Calculated properties

TM gives BaCuAsF (P4/nmm, #129) an average DOS within approximately ±0.2 eV of the Fermi level of 0.358 states/eV per atom.
PET-MAD-S 1.6 (machine-learned potential) predicts that CaLaIr4As4 (P4/mmm) (+4.5% biaxial strain in the (001) plane, other dimensions held) has a ΔE vs. the undeformed cell of 68.40 meV/atom and a mean in-plane stress σ∥ (positive = tensile) of 11.46 GPa.
rSCAN predicts that Mo2Al3 (I4/mmm, #139) (-1.2% biaxial strain in the (001) plane) has a calculated energy gap of 0.0 eV.
r2SCAN+SOC gives In2GaS (Cmcm, #63) (-3% biaxial strain in the (010) plane) an average DOS within approximately ±0.2 eV of the Fermi level of 0.314 states/eV per atom.